α-cristobalite SiO2(101) with a surface Si–CH3 density of 4.9 nm⁻², surface C atom (bonded to 3 H, and to N of the adsorbate; 1.9 Å above the adsorbate-free surface's top heavy atom) beside reacted N2O (turned into CH3N2O (with CH3 from the slab, on Si)), at a coverage of 0.61/nm² by r2SCAN ΔSCF on r2SCAN+rVV10 geometries (remark: its lab check passed, but had no case like this; other products may be lower) → core-level C 1s binding energy (from the vacuum level of the adsorbate-free surface, calibrated to one measured line) 291.24 eV